LDA run on CaGaBSnO₆ (space group #146) (remark: doubtful: the cell and its end members may not have kept one structure) finished: alloy formation enthalpy from the R-3 parent compounds CaB₂SnO₆ and CaGa₂SnO₆ = 138.9 meV per atom